Cr₂FeNi₉ (space group P4/mmm, no. 123) was studied in r2SCAN meta-GGA, where its C11 equals 280 GPa, its C12 equals 149 GPa, its C13 equals 155 GPa, its C33 equals 288 GPa, its C44 equals 147 GPa and its C66 equals 143 GPa. Within r2SCAN meta-GGA, Y₂Pt₄AgAl₃ (space group P4̄m2, no. 115) is found to have a V/N of 18.6 Å3/atom. Within r2SCAN meta-GGA, KBa₄Np₃O₁₂ (space group Im3̄m, no. 229) is found to have a nearest-neighbour Np–O distance of 1.97 Å, a nearest-neighbour K–O distance of 2.46 Å and a nearest-neighbour Ba–O distance of 3.13 Å. CsLi₂TlBr₆ (space group P1, no. 1) was studied in r2SCAN+rVV10, where its nearest-neighbour Li–Br distance equals 2.45 Å, its nearest-neighbour Tl–Br distance equals 2.70 Å and its nearest-neighbour Cs–Br distance equals 3.57 Å. HfNiRhIr (space group Pmmm, no. 47) was studied in r2SCAN meta-GGA, where its volume magnetization μ0M equals 0.086 T and its Fermi-level spin polarization equals 21 %. Within r2SCAN+U shifted to the HSE06 gap, NaTaVO5 (space group C2/c) is found to have an index of refraction at 29° to the a-axis for a wavelength of 589 nm of 2.12, a refractive index n for 589 nm light polarised at 52° to the c axis of 2.16 and a refractive index along the b axis at 589 nm of 2.26. Ti2Ge (space group I4/mmm) was studied in r2SCAN meta-GGA, where its worst-axis resistivity scaling figure of merit ρ0 × λ equals 25.2 ×10⁻¹⁶ Ω m². Within r2SCAN meta-GGA, VWSi4 (space group C2/m) is found to have a DOS at EF with SOC of 0.31 per eV per atom and an E_coh with spin-orbit coupling of 5.49 eV atom⁻¹. Within r2SCAN meta-GGA, Ca₆Au₅Zn (space group Immm, no. 71) is found to have a CIELAB lightness of 76, an a* of 18, a colour coordinate b* of 12 and a chroma in the CIE L*a*b* colour space of 22. Within r2SCAN meta-GGA, ScIrPtAl (space group F4̄3m, no. 216) is found to have a nearest-neighbour Ir–Al distance of 2.72 Å, a nearest-neighbour Sc–Ir distance of 2.72 Å and a nearest-neighbour Sc–Pt distance of 2.72 Å. Within r2SCAN meta-GGA, BaVO₂(SeO₃)F (space group Pbca, no. 61) is found to have a principal EFG component Vzz at the Ba site of -9.57 ×10²¹ V/m², an EFG asymmetry parameter η at the Ba site of 0.43, a modulus of the barium nuclear quadrupole coupling e²Qq/h of 54.6 MHz, a highest ν_NQR(Ba) of 28.1 MHz, a principal EFG component Vzz at the V site of -6.83 ×10²¹ V/m² and an EFG asymmetry parameter η at the V site of 0.66. Within r2SCAN+rVV10, Rb2CuMnSe4 (space group Fddd) is found to have a Curie transition temperature of 45 K, a mean-field transition temperature TMF of 79 K, a TCW of 79 K, a total magnon bandwidth W_mag of 36 meV, a spin-wave stiffness of 86 meV Å² and an exchange stiffness constant Aex of 0.31 pJ/m. Within r2SCAN meta-GGA, SrPd4Bi (space group F-43m) is found to have an average Bader volume per Sr atom of 16.6 Å³, an average Bader volume per Pd atom of 18.7 Å³ and an average Bader volume per Bi atom of 25.2 Å³. alpha-PdCl₂ was studied in r2SCAN+rVV10, where its C11 equals 23.0 GPa, its C12 equals 11.8 GPa, its C13 equals 11.0 GPa, its C22 equals 23.1 GPa, its C23 equals 17.7 GPa and its C33 equals 125 GPa. La₄Y₃S₈ (space group C2/m, no. 12) was studied in r2SCAN+rVV10, where its mean net atomic charge of La from Bader analysis equals 1.65 e, its mean net atomic charge of Y from Bader analysis equals 1.83 e and its mean net atomic charge of S from Bader analysis equals -1.51 e. Within r2SCAN+rVV10, Na₂PaBr₆ (space group P4₂/mnm, no. 136) is found to have a me* of 26.00 m_0. La2SeCl2 (space group R-3m) was studied in r2SCAN+rVV10, where its V/N equals 29.1 Å3/atom. RhPd₄Pt₁₅ (space group P4/mmm, no. 123) was studied in r2SCAN meta-GGA, where its formation energy equals -0.03 eV atom⁻¹. Cs₂LiGa₃F₁₂ (space group R3̄m, no. 166) was studied in r2SCAN meta-GGA, where its principal EFG component Vzz at the Cs site equals 1.34 ×10²¹ V/m², its EFG asymmetry parameter η at the Cs site equals 0.00, its modulus of the cesium nuclear quadrupole coupling e²Qq/h equals 0.111 MHz, its highest ν_NQR(Cs) equals 0.024 MHz, its principal EFG component Vzz at the Li site equals -0.007 ×10²¹ V/m² and its EFG asymmetry parameter η at the Li site equals 0.00. HfI₂Cl₂ (space group P2/c, no. 13) was studied in r2SCAN+rVV10, where its conduction-band effective mass at 16° from [101] equals 2.2 m_0, its effective mass of electrons along the crystallographic b axis equals 3.8 m_0 and its conduction-band effective mass at 14° from [101̄] equals 4.2 m_0. Within r2SCAN+rVV10, RbTlBeBr4 (space group P21/m) is found to have an electron DOS effective mass of 1.6 m_0, an effective density of states in the conduction band at room temperature of 5.2e+19 cm^-3, an energy offset of the second conduction band from the first of 0.21 eV, an effective mass of a hole (m*h) of 2.2 m_0, a density-of-states mass md* for holes of 4.0 m_0 and a VB effective density of states at room temperature of 2e+20 cm^-3. Within r2SCAN meta-GGA, NiRh₃B₃ (space group R3̄, no. 148) is found to have a real relative permittivity (n² − k²) at 633 nm of 1.8 and an imaginary dielectric function ε2(633 nm) of 16. Within r2SCAN meta-GGA, La₂Al₄O₉ (space group Pbam, no. 55) is found to have a Pugh ratio (K/G) of 1.81, a vl of 6.98 km/s, a transverse wave speed cT of 3.94 km/s, a Debye-averaged speed of sound of 4.38 km/s, a θD of 568 K and a minimal lattice thermal conductivity (k_min) of 1.6 W m-1 K-1. SrPdIn₂Sn (space group I4mm, no. 107) was studied in r2SCAN meta-GGA, where its interband imaginary permittivity ε″ at 3 eV equals 11 and its interband imaginary permittivity ε″ at 5 eV equals 5.0. YMgCu4 (space group F-43m) was studied in r2SCAN meta-GGA, where its D(EF) equals 0.39 per eV per atom. Within r2SCAN+U+rVV10, In₂CrSnBr₆ (space group P1̄, no. 2) is found to have a nearest-neighbour Cr–Br distance of 2.50 Å, a nearest-neighbour Sn–Br distance of 2.74 Å and a nearest-neighbour In–Br distance of 3.04 Å. Mn₃FeGe₂ (space group Ibam, no. 72) was studied in r2SCAN meta-GGA, where its average Bader volume per Mn atom equals 12.4 Å³, its average Bader volume per Fe atom equals 12.3 Å³ and its average Bader volume per Ge atom equals 19.0 Å³. Sc₂Pt₂Zn (space group Immm, no. 71) was studied in r2SCAN meta-GGA, where its modulus of the zinc nuclear quadrupole coupling e²Qq/h equals 32.9 MHz and its highest ν_NQR(Zn) equals 9.30 MHz. Within r2SCAN meta-GGA, Y2ScAl (space group P4/mmm) is found to have a theoretical bandgap energy of 0.00 eV. LaHfN₂ (space group R3̄m, no. 166) was studied in r2SCAN meta-GGA, where its V/N equals 14.3 Å3/atom. ordered PdSn₀.₅Ge₀.₅ (space group Pmn2₁, no. 31) was studied in r2SCAN meta-GGA, where its principal EFG component Vzz at the Sn site equals -11.7 ×10²¹ V/m², its EFG asymmetry parameter η at the Sn site equals 0.02, its principal EFG component Vzz at the Ge site equals -5.36 ×10²¹ V/m², its EFG asymmetry parameter η at the Ge site equals 0.57, its modulus of the germanium nuclear quadrupole coupling e²Qq/h equals 25.4 MHz and its highest ν_NQR(Ge) equals 4.12 MHz. Within r2SCAN+rVV10, TlInP₂Se₆ (space group P1̄, no. 2) is found to have a C11 of 61.9 GPa, a C12 of 9.1 GPa, a C13 of 13.7 GPa, a C22 of 26.3 GPa, a C23 of 14.0 GPa and a C33 of 60.6 GPa.